First-principles data

Task: estimate the PBEsol ΔSCF on r2SCAN+rVV10 geometries result for a C atom (in C5H5; bonded to H and 2 C, and to Ru of the surface; one of 4 alike) of the adsorbed product of the step RuCp2 → Ru(C5H5)* + C5H5* on bare Ru(0001) (coverage 0.99 per nm²) (remark: not checked against measurements; the product may have lower forms).
Answer: C 1s core-level shift relative to C bonded to H, 2 C and Ru in gas-phase RuCp2 (adsorbate-free surface's work function added) -0.93 eV

Task: estimate the r2SCAN ΔSCF on r2SCAN+rVV10 geometries result for a C atom (in C6H17HfN2O2; bonded to 3 H and N; one of 2 alike) of the adsorbed product of the step O-Hf(NEtMe)3* + H2O2 → O-Hf(NEtMe)2(OOH)* + HNEtMe (earlier: Hf(NEtMe)4 binds at O-H and loses NEtMe as HNEtMe) on α-cristobalite SiO2(101) slab with single (Q3) silanols at a coverage of 4.9 nm⁻² (coverage 0.61 × 10¹⁴ cm⁻²) (remark: not checked against measurements; the product may have lower forms).
Answer: XPS chemical shift of C 1s referenced to C bonded to 3 H and one N in TEMAHf vapor -0.12 eV, initial-state term ΔE_init of the C 1s binding-energy shift from C with 3 H and one N as nearest neighbours in Hf(NEtMe)4 vapour 0.20 eV and C 1s core-level shift (final-state part only) vs. C bonded to 3 H and N in gas-phase tetrakis(ethylmethylamino)hafnium -0.32 eV